Computed values

formula & space group & system & method & remark & result \\
\hline
Ru(0001) with a quarter monolayer of atomic oxygen adsorbed at hcp hollows in a (2×2) arrangement & - & N atom (bonded to 2 C and Si, and to Ru of the surface; one of 2 alike) of intact adsorbed SiH2(NMe2)2, at a coverage of 0.99/nm² & r2SCAN ΔSCF on r2SCAN+rVV10 geometries & not checked against measurements; at best metastable, as a reacted form is lower; a bond of the surface opens & core-level N 1s binding-energy shift (relative to N bonded to 2 C and Si in gaseous SiH2(NMe2)2, after adding the adsorbate-free surface's work function) -0.77 eV; initial-state part of the N 1s shift (relative to N bonded to 2 C and Si in gaseous SiH2(NMe2)2, after adding the adsorbate-free surface's work function) 2.04 eV; final-state (screening) part of the N 1s shift (relative to N bonded to 2 C and Si in gaseous SiH2(NMe2)2, after adding the adsorbate-free surface's work function) -2.81 eV \\
monoclinic HfO$_{2}$ & - & $\mathrm{In_{Hf}}$-$\mathrm{Ta_{Hf}}$ associate, charge +1, spin 1/2, about C1 symmetry, nucleus: O with 3 Hf at 2.03 to 2.16 Å, 2.74 Å from the atom with the most spin & PBEsol on HSE06 geometries & - & ¹⁷O isotropic hyperfine coupling constant -5.32 MHz; ¹⁷O dipolar hyperfine coupling T (A∥ = a$_{iso}$ + 2T) -13.8 MHz; ¹⁷O quadrupole coupling constant -1.44 MHz; Voronoi spin population of the atom 0.089 electrons \\
ZnInGaO4 & R3m & Pb on In's site, ordered model, charge +1, no free-carrier scattering, 1e20 defects/cm³, averaged over directions & r2SCAN + T-matrix and Boltzmann transport & this method missed its lab check on dopants that give free carriers; the defect's scattering is probably a little low; the real, disordered material conducts heat much less well & lattice thermal conductivity κ$_{L}$ at 300 K including only the force-constant perturbation of the defect 23.4 W/m-K \\
a-InGaZnO (In:Ga:Zn = 2:1:3) & - & metal with a share of the trapped electrons at an O vacancy (charge 0) & r2SCAN ΔSCF & not checked against measurements; a learned potential made the glass; some sites may ionize in a larger cell; some sites include a lasting rearrangement of the glass & mean In 3d core-level binding-energy shift over the 5 sites bonded to 5 O (relative to the In mean in the defect-free film) -0.53 eV; avg. ΔBE(Zn 2p) (7 Zn sites, vs. mean Zn BE of the defect-free film) 0.13 eV; lowest shift in Zn 2p core-electron binding energy (ΔCEBE) among 7 zinc sites, measured from the zinc mean in the defect-free film -0.13 eV; Zn 2p binding energy minus its mean over Zn atoms in the defect-free film, highest of 7 sites where the atom in question is Zn 0.61 eV; Zn 2p XPS BE shift variability between sites where the probed atom is Zn (1 SD, n = 7) 0.23 eV \\
β-Si$_{3}$N$_{4}$ (0001) with surface densities of 6.0 nm⁻² for NH$_{2}$ and 6.0 nm⁻² for NH & - & C atom (in a molecule with no bond to the surface; bonded to N and 3 C) of intact adsorbed Ta(NtBu)(NEt2)3, at a coverage of 0.67/nm² & HSE06 ΔSCF on r2SCAN+rVV10 geometries & not checked against measurements & core-level C 1s binding-energy shift (relative to C bonded to N and 3 C in gaseous Ta(NtBu)(NEt2)3) -0.74 eV \\
H interstitial in amorphous In-Sn-Zn-O (In:Sn:Zn = 4:1:1) & - & - & DD-PBE0 & a learned potential made the glass; not checked against measurements; leaves out levels buried in the valence band; some of its traps are shallow in r2SCAN, and may ionise in a larger cell & site-to-site standard deviation of the filled KS defect state, q = -1, hydroxyl plus two trapped electrons 0.47 eV \\
alpha-quartz GeO$_{2}$ & - & $\mathrm{F_{O}}$-$\mathrm{Si_{Ge}}$ associate, charge 0, spin 1/2, about C1 symmetry, nucleus: O with 1 Si at 1.62 Å and 1 Ge at 1.75 Å, 3.49 Å from the atom with the most spin & HSE06 & this charge is never the stable one & ¹⁷O isotropic hyperfine coupling constant -7.39 MHz; ¹⁷O dipolar hyperfine coupling T (A∥ = a$_{iso}$ + 2T) -0.58 MHz; ¹⁷O quadrupole coupling constant -6.74 MHz; quadrupolar asymmetry parameter η$_{Q}$ 0.43; Voronoi spin population of the atom 0.009 electrons; net s-electron spin within the atom's projector augmented-wave sphere 0.001 electrons \\
free-standing (101) slab of tetragonal (P42/nmc) ZrO$_{2}$ with 6 cation layers & - & bare slab with 1 Ca replacing Zr in the second cation layer and 1 oxygen vacancy per 45 Å² in-plane cell, indices in the 3.6 × 3.6 × 5.2 Å basis & r2SCAN+rVV10 & not checked against measurements; the k-mesh can miss a band edge & ionisation potential of the dopant-side surface 6.28 eV; ionisation energy of the far face 7.14 eV; electron affinity E$_{ea}$ of the film face nearer the dopant atoms 2.03 eV; depth of the conduction band minimum below the vacuum level of the far face 2.89 eV; theoretical band gap (counting any surface states) 4.25 eV \\
gas-phase dissociative electron attachment e⁻ + Cr(CO)4(SMe2) → Cr(CO)3(SMe2)⁻ + CO & - & - & ωB97M-V//ωB97X-D3(BJ) & not checked against measurements; the double hybrid and the other functionals disagree & thermochemical reaction threshold ΔE(0 K) 0.74 eV \\
MgO & Fm$\bar{3}$m & point defect $\mathrm{C_{O}}$, μ$_{tot}$(q = +2) = 2 μB, μ$_{tot}$(q = +1) = 3 μB & HISS & one charge is never the lowest (negative U); a lower electronic state was found; one vibration describes it poorly; from an extrapolated curve; such values missed their lab check & mean number of phonons emitted (Huang–Rhys factor) on relaxing in charge state +2 from the charge +1 geometry 27 \\
gas-phase oxidative addition Ir(hfac)(CO) + HI -> IrH(hfac)I(CO) (hfac = hexafluoroacetylacetonate) & - & hfac: hexafluoroacetylacetonate & collision theory for hard spheres 5 Å across & not checked against measurements; no saddle was found, and the real rate may be far lower; may be far slower at low pressure & upper-bound log₁₀[k$_{∞}$(100 °C)/(cm³ molec⁻¹ s⁻¹)] -9.7; upper-bound log₁₀[k$_{∞}$(200 °C)/(cm³ molec⁻¹ s⁻¹)] -9.6; upper-bound log₁₀[k$_{∞}$(300 °C)/(cm³ molec⁻¹ s⁻¹)] -9.6; upper-bound log₁₀[k$_{∞}$(400 °C)/(cm³ molec⁻¹ s⁻¹)] -9.5 \\
cubic ZnSe & - & point defect $\mathrm{Pb_{Zn}}$, μ$_{tot}$(q = +2) = 0 μB, μ$_{tot}$(q = +1) = 1 μB & HISS & this method missed its lab check & (+2/+1) thermodynamic transition level above the valence band edge 0.66 eV; (+2/+1) thermodynamic transition level below the conduction band edge 2.20 eV \\